Simulation summary

We ran DFT-PBEsol on Ga substituting for Si in willemite-II Si3N4 in I-43d (1 in 12) and found that its substitutional energy is 3.06 eV. We ran PET-OMat-S (machine-learned potential) on hafnium incorporated on the niobium sublattice in niobium molybdenum nitride (NbMoN2) in #25 (sublattice concentration 1/8) and found that its substitutional energy is -1.18 eV. When indium incorporated on the tin sublattice in ordered Sn0.5Ge0.5Te in #8 (sublattice concentration 1/9) is calculated with DFT-PBEsol (remark: doubtful: the cells may differ in a second way, such as a distortion that only some of them made, so their differences needn't come from the stated change), the substitutional energy is 0.04 eV. We ran DFT-r2SCAN on zinc incorporated on the magnesium sublattice in magnesium oxide (MgO) (sublattice concentration 1/16) and found that its substitutional energy is 2.95 eV. When nitrogen incorporated on the carbon sublattice in SiC in #139 (biaxial ε∥ = +2% on (001), doping level 1/16) is calculated with PBE+D3(BJ), the substitutional energy is -2.02 eV. We ran SevenNet-l3i5 (machine-learned potential) on germanium incorporated on the aluminum sublattice (site 2 of 2) in D022 VAl3 in #139 (sublattice concentration 1/27) and found that its substitutional energy is 0.15 eV. When lead incorporated on the bismuth sublattice in lanthanum bismuth oxide (La2BiO2) in #139 (sublattice concentration 1/5) is calculated with DFT-PBEsol, the substitutional energy is 0.75 eV. We ran DFT-PBE on Ga substituting for Si in AlTaCSi in R3m (1 in 7) and found that its substitutional energy is -0.06 eV. We ran PET-MAD-S 1.6 (machine-learned potential) on titanium incorporated on the zirconium sublattice in cubic Laves phase ZrMo2 (sublattice concentration 1/8) and found that its substitutional energy is 0.32 eV. We ran WC on fluorine incorporated on the oxygen sublattice (site 1 of 2) in cesium tantalum oxide (Cs3TaO8) in #121 (sublattice concentration 1/16) (remark: doubtful: it includes the strain energy of another functional's geometry) and found that its substitutional energy is -2.43 eV. We ran DFT-r2SCAN on phosphorus incorporated on the carbon sublattice (next to 3 Ti and 3 Zr) in zirconium titanium carbide (ZrTi2C3) in #164 (sublattice concentration 1/12) and found that its substitutional energy is 0.68 eV. We ran DFT-r2SCAN on germanium incorporated on the antimony sublattice (next to 2 S, 2 Se and 1 Te) in AsSb3STe2Se3 in #8 (sublattice concentration 1/9) (remark: doubtful: it includes the strain energy of another functional's geometry) and found that its substitutional energy is 0.50 eV. We ran rev-vdW-DF2 on Br substituting for S (next to 1 Mo and 2 Ta) in TaMo2ReS8 in Pmm2 (1 in 16) and found that its substitutional energy is 0.19 eV. We ran MACE-MPA-0+D3(BJ) (machine-learned potential) on arsenic incorporated on the phosphorus sublattice (site 1 of 2) in In3P2Sb in #156 (sublattice concentration 1/8) and found that its substitutional energy is -0.09 eV. We ran DFT-r2SCAN on selenium incorporated on the phosphorus sublattice in barium iridium phosphide (BaIr2P2) in #139 (sublattice concentration 1/10) (remark: doubtful: it includes the strain energy of another functional's geometry) and found that its substitutional energy is 0.79 eV. We ran DFT-PBEsol on iron incorporated on the ruthenium sublattice in FeSi-type RuSi in #198 (sublattice concentration 1/32) (remark: doubtful: it includes the strain energy of another functional's geometry) and found that its substitutional energy is 0.32 eV. When vanadium incorporated on the manganese sublattice (next to 4 Fe and 4 Mn) in Mn3Fe3Co2 intermetallic in #115 (sublattice concentration 1/12) is calculated with DFT-PBEsol (remark: doubtful), the substitutional energy is -0.77 eV. When sulfur incorporated on the chlorine sublattice in beta-MgCl2 (biaxial ε∥ = +1% on (0001), doping level 1/36) is calculated with rVV10, the substitutional energy is 2.96 eV. We ran PBE+D3(BJ) on antimony incorporated on the selenium sublattice in MoSeTe in #187 (sublattice concentration 1/8) (remark: doubtful) and found that its substitutional energy is 1.55 eV. When indium incorporated on the magnesium sublattice (4-fold site) in magnesium hafnium oxide (Mg2Hf3O8) in #186 (sublattice concentration 1/4) is calculated with DFT (LDA) (remark: doubtful: it includes the strain energy of another functional's geometry), the substitutional energy is 4.20 eV. We ran MACE-MPA-0 (machine-learned potential) on Sn substituting for Ga in calcite-type GaBO3 in R-3c (1 in 8) and found that its substitutional energy is 0.99 eV. When zinc incorporated on the cobalt sublattice in Co2Cu intermetallic in #164 (sublattice concentration 1/18) is calculated with DFT-PBE (remark: doubtful: it includes the strain energy of another functional's geometry), the substitutional energy is -0.07 eV. When gallium incorporated on the zinc sublattice (site 4 of 4) in magnesium cadmium zinc oxide (MgCdZn4O6) in #156 (sublattice concentration 1/12) is calculated with PET-MAD-S 1.6 (machine-learned potential), the substitutional energy is -0.69 eV. We ran optB88-vdW on chlorine incorporated on the sulfur sublattice in ullmannite NiSbS (sublattice concentration 1/8) (remark: doubtful: it includes the strain energy of another functional's geometry) and found that its substitutional energy is 0.28 eV. We ran DFT-PBEsol on P substituting for Te (next to 1 Cd and 3 Mn) in CdMnTe2 in Cm (1 in 16) and found that its substitutional energy is 0.89 eV. When aluminum incorporated on the cadmium sublattice in cadmium tin arsenide (CdSnAs2) in #166 (sublattice concentration 1/7) is calculated with DFT-PBE (remark: doubtful: it includes the strain energy of another functional's geometry), the substitutional energy is -0.55 eV. When Ni substituting for Co in NbCoSn in I-4m2 (under -1.5% of biaxial strain in the (001) plane, 1 in 8) is calculated with SevenNet-l3i5+D3(BJ) (machine-learned potential), the substitutional energy is -0.16 eV. We ran DFT-r2SCAN on hafnium incorporated on the tantalum sublattice (site 1 of 3) in zirconium tantalum carbide (Zr2Ta5C7) in #2 (sublattice concentration 1/10) and found that its substitutional energy is -0.99 eV. When bromine incorporated on the sulfur sublattice (site 1 of 4) in Mo3S4SeTe in #8 (sublattice concentration 1/20) is calculated with r2SCAN+rVV10, the substitutional energy is 1.62 eV. When lead incorporated on the germanium sublattice (next to 4 Si) in ordered Si0.5Ge0.5 in #164 (sublattice concentration 1/16) is calculated with PET-OMat-S (machine-learned potential), the substitutional energy is 1.29 eV. We ran SevenNet-0 (machine-learned potential) on nitrogen incorporated on the oxygen sublattice (next to 2 Mg) in MgSn4GeO6 in #25 (sublattice concentration 1/12) (remark: doubtful: it includes the strain energy of another functional's geometry) and found that its substitutional energy is 3.87 eV. We ran DFT-PBE on hydrogen incorporated on the nitrogen sublattice in HfNbCN in #156 (sublattice concentration 1/9) (remark: doubtful: it includes the strain energy of another functional's geometry) and found that its substitutional energy is 2.39 eV.